Computed values

At the MACE-MPA-0 (machine-learned potential) level, Re₃Si [Fm3̄m, cubic] (lattice fixed to that of Ti₃Si) shows a shear modulus (Hill average) of 45.64 GPa, a Young's modulus (Hill average) of 128.9 GPa, an elastic constant C11 of 271.6 GPa, an elastic constant C12 of 230.6 GPa, an elastic constant C44 of 77.39 GPa and a Poisson's ratio (Hill average) of 0.412.

At the MACE-MPA-0 (machine-learned potential) level, ScCsMo₂O₈ [P3̄m1, trigonal] shows a shear modulus (Hill average) of 16.11 GPa, a Young's modulus (Hill average) of 39.13 GPa, an elastic constant C11 of 75.44 GPa, an elastic constant C12 of 30.38 GPa, an elastic constant C13 of 9.75 GPa and an elastic constant C33 of 17.03 GPa.

At the MACE-MPA-0 (machine-learned potential) level, Ba2Au2AsSb [P-6m2] shows a shear modulus (Hill average) of 28.32 GPa, a Young's modulus (Hill average) of 71.06 GPa, a Poisson's ratio (Hill average) of 0.255, a longitudinal speed of sound in a polycrystal of 3.278 km/s, a transverse speed of sound in a polycrystal of 1.880 km/s and an elastic Debye temperature of 200.3 K.

According to MACE-MPA-0+D3(BJ) (machine-learned potential), Li₂TiBr₆ [P3̄1m, trigonal] has a shear modulus (Hill average) of 10.58 GPa, a Young's modulus (Hill average) of 26.63 GPa, an elastic constant C11 of 48.88 GPa, an elastic constant C12 of 12.15 GPa, an elastic constant C13 of 4.53 GPa and an elastic constant C33 of 31.39 GPa.

At the PET-OMat-S (machine-learned potential) level, MnAgTl2Te4 [I-42m] shows a shear modulus (Hill average) of 8.58 GPa, a Young's modulus (Hill average) of 23.43 GPa, an elastic constant C11 of 38.31 GPa, an elastic constant C12 of 25.01 GPa, an elastic constant C13 of 25.79 GPa and an elastic constant C33 of 32.82 GPa.

At the PET-MAD-S 1.6 (machine-learned potential) level, Sn₄Cd₄SeSTe₆ [P1̄, triclinic] shows a shear modulus (Hill average) of 22.20 GPa, a Young's modulus (Hill average) of 57.32 GPa, a Poisson's ratio (Hill average) of 0.291, a longitudinal speed of sound in a polycrystal of 3.395 km/s, a transverse speed of sound in a polycrystal of 1.843 km/s and an elastic Debye temperature of 200.2 K.

According to bond-order (force field), ordered CdSe₀.₅Te₀.₅ [P3m1, trigonal] has a shear modulus (Hill average) of 17.91 GPa, a Young's modulus (Hill average) of 47.22 GPa, an energy relative to the Pmn21 structure of 8.89 meV/atom, a Poisson's ratio (Hill average) of 0.319, a longitudinal speed of sound in a polycrystal of 3.394 km/s and a transverse speed of sound in a polycrystal of 1.751 km/s.

At the MACE-MPA-0 (machine-learned potential) level, Ti₃Co₄Al [P4/mmm, tetragonal] shows a shear modulus (Hill average) of 65.66 GPa, a Young's modulus (Hill average) of 174.7 GPa, an elastic constant C11 of 281.7 GPa, an elastic constant C12 of 97.71 GPa, an elastic constant C13 of 140.9 GPa and an elastic constant C33 of 218.5 GPa.

At the r²SCAN+D3(BJ) level, ordered In₀.₅Al₀.₅Cl₃ [C2, monoclinic] shows a shear modulus (Hill average) of 10.96 GPa, a Young's modulus (Hill average) of 27.81 GPa and a Poisson's ratio (Hill average) of 0.269.

At the SOGGA level, zinc metagermanate [Amm2, orthorhombic] shows a shear modulus (Hill average) of 37.07 GPa, a Young's modulus (Hill average) of 98.94 GPa, a Poisson's ratio (Hill average) of 0.335, a longitudinal speed of sound in a polycrystal of 5.858 km/s and a transverse speed of sound in a polycrystal of 2.922 km/s.

According to PET-MAD-S 1.6 (machine-learned potential), Sc₂Ag₂Cu₂MgIn [P4̄m2, tetragonal] (lattice fixed to that of Sc₂Ag₂Cu₂InGa) has a shear modulus (Hill average) of 34.02 GPa, a Young's modulus (Hill average) of 91.54 GPa, an elastic constant C11 of 163.2 GPa, an elastic constant C12 of 45.11 GPa, an elastic constant C13 of 88.58 GPa and an elastic constant C33 of 117.6 GPa.

According to PET-OMAD-S (machine-learned potential), Hg2Cd5S4Se3 [R3m] has a shear modulus (Hill average) of 14.80 GPa, a Young's modulus (Hill average) of 40.77 GPa, an elastic constant C11 of 75.90 GPa, an elastic constant C12 of 48.79 GPa, an elastic constant C13 of 39.80 GPa and an elastic constant C33 of 88.33 GPa.